First-principles data

| formula | symmetry | method | principal component of the electric field gradient at the silver site [×10²¹ V/m²] | Ag quadrupolar asymmetry parameter η<sub>Q</sub> | principal component of the electric field gradient at the magnesium site [×10²¹ V/m²] | Mg quadrupolar asymmetry parameter η<sub>Q</sub> | absolute value of the nuclear quadrupole coupling constant of magnesium [MHz] | highest Mg NQR frequency [MHz] |
|---|---|---|---|---|---|---|---|---|
| MgAgBr<sub>3</sub> | No. 162 | r2SCAN+rVV10 | 15.9 | 0.00 | 0.033 | 0.00 | 0.159 | 0.048 |